PET-OMAD-S (machine-learned potential) run on rhombohedral SiGe (R-3m, No. 166) finished: volume = 21.3 Å³ per atom
PBE+D4 run on cubic AuAl5S8 (F-43m, No. 216) finished: energy of formation = -1.05 eV per atom
GGA-PBEsol run on trigonal Li2TaO2 (P-3m1, No. 164), +4.5% shear strain between [010] and [100] finished: mean distance to the nearest neighbour = 1.895 Å, shortest distance from Ta to its first shell of neighbours = 2.281 Å, longest distance from Ta to its first shell of neighbours = 2.329 Å
BLYP run on MgZnO2 (Cm) (remark: doubtful: it includes the strain energy of another functional's geometry) finished: energy of formation = -2.41 eV per atom
r²SCAN run on hexagonal CoSi2 (P6/mmm, No. 191) (remark: doubtful: it includes the strain energy of another functional's geometry) finished: energy relative to the fluorite structure = 868.3 meV/atom
GGA-PBE run on Ti2PBr (P-6m2), +1% biaxial strain in the (0001) plane finished: strain normal to the (0001) plane = -0.541 %
PET-OMat-S (machine-learned potential) run on monoclinic TiSSe (C2/m, No. 12) (remark: doubtful: it includes the strain energy of another functional's geometry) finished: energy of formation = -1.17 eV per atom
GGA-PBE run on monoclinic Sr2PtSO6 (C2/m, No. 12) finished: mean electron mass = 0.82 electron masses
GGA-PBE run on hexagonal CdTe, -2% biaxial strain in the (0001) plane (remark: doubtful) finished: static permittivity = 12.0 [measured: unstrained CdTe (zincblende, F-43m): static permittivity 10.2 (300 K)]
rev-vdW-DF2 run on Mn2AsCl (P4mm), -1.2% biaxial strain in the (001) plane finished: largest spin moment on one atom = 3.391 μB, energy relative to the unstrained cell = 0.963 meV/atom, mean in-plane stress, positive in tension = -0.542 GPa
r²SCAN run on Al3Mn (Pm-3m) (remark: doubtful) finished: longitudinal speed of sound in a polycrystal = 6.359 km/s, transverse speed of sound in a polycrystal = 3.743 km/s, elastic Debye temperature = 502.2 K
GGA-PBE run on rhombohedral Sc5Al2N7 (R-3m, No. 166), +3% uniaxial strain along [11-20] finished: energy relative to the unstrained cell = 9.668 meV/atom, uniaxial stress, positive in tension = 9.675 GPa
GGA-PBE run on stannite Cu2MnSnS4 (I-42m, No. 121) finished: volume = 20.7 Å³ per atom
SevenNet-l3i5 (machine-learned potential) run on Sr2PbSnO6 (P4/mmm) finished: elastic constant C44 = 29.47 GPa, Poisson's ratio (Hill average) = 0.308, longitudinal speed of sound in a polycrystal = 5.328 km/s, transverse speed of sound in a polycrystal = 2.806 km/s, elastic Debye temperature = 379.8 K
GGA-PBEsol run on orthorhombic BaPbZr2O6 (Amm2, No. 38), +2.4% biaxial strain in the (001) plane finished: lattice constant a = 4.258 Å, lattice constant b = 8.557 Å, lattice constant c = 8.234 Å, density = 6.896 g/cm³, mean distance to the nearest neighbour = 2.200 Å, shortest distance from O to its first shell of neighbours = 2.019 Å
PET-OMat-S (machine-learned potential) run on hexagonal Mo2WN3 (P-6m2, No. 187) finished: elastic constant C44 = 90.69 GPa, Poisson's ratio (Hill average) = 0.334, longitudinal speed of sound in a polycrystal = 6.815 km/s, transverse speed of sound in a polycrystal = 3.406 km/s, elastic Debye temperature = 523.8 K